{"compound": "amorphous HfO2 with 6.7 OH per nm²", "system": "reaction [C6H5O3P]H* + Hf(NMe2)4 → [C6H5O3P]Hf(NMe2)3* + HNMe2 (Hf(NMe2)4 = tetrakis(dimethylamido)hafnium) at a full inhibitor layer of phenylphosphonic acid (bound by PhPO3H2 + OH* → PC6H5O3* + H* + H2O; 3.3 per nm²), less one molecule per cell,, 1.19 nm² cell, gas at 10 Pa", "method": "transition-state theory on HSE06-D3(BJ)//r2SCAN+rVV10", "remark": "not checked against measurements; an upper limit; one patch of a glass that a learned potential made; the reference layer relaxed to a lower form; with estimated vibrations", "log10 of the reactive sticking coefficient at 250 °C": 0.0}